1. silicon (Si), Be_Si, charge -1, C3v but nearly Td symmetry: PBEsol at r2SCAN's lattice mean distance from Be to 3 Si neighbours (for the defect's Be, 64-site cell) 2.197 Å